intermetallic Ni$_{3}$Fe(110) surface in P4/mmm, #123, 5.2 Å film by r²SCAN → N(E) within ~0.2 eV of E$_{F}$ 0.984 states/eV per atom, spin polarization near the Fermi level -68.18 %, maximum atom-resolved spin moment 3.302 μB